| Formula | Case | Functional | Remark | Harmonic vibrational frequency (intensity-weighted average) [cm⁻¹] |
|---|---|---|---|---|
| α-cristobalite SiO2(101) with 4.9 single silanols per nm² | band of the antisymmetric deformation of CH3 bonded to Al (4 modes per cell) at the reacting site after the step Hf-O-H* + AlMe3 → Hf-O-AlMe2* + CH4 (earlier: HfCl4 binds at O-H and loses Cl as HCl, then H2O replaces the grafted group's Cl with OH, releasing HCl (three times)), 1.6 nm² cell | rev-vdW-DF2 | such values missed their lab check in r2SCAN+rVV10; the product may have lower forms | 1404 |